According to r2SCAN+U+V, trigonal MnSbTe2I (P3m1) (element: Mn) has a mean Hubbard parameter U from r2SCAN linear-response calculations of 4.47 eV and an average intersite interaction V with the ligands from r2SCAN linear-response theory of 0.26 eV.